Simulation summary

one-shot HSE06 on r²SCAN+rVV10 orbitals and geometries predicts that a free-standing (110)-cut membrane of rutile-structured TiO2 (P42/mnm) comprising 6 cationic layers (2×1 cell with bare faces: 1 Zr substituted for Ti, 38 Å² cell, dopant layer = outermost cation layer) (remark: not checked against measurements) has a solution energy (taking up monoclinic ZrO2 and giving off rutile TiO2) of 0.702 eV per Zr.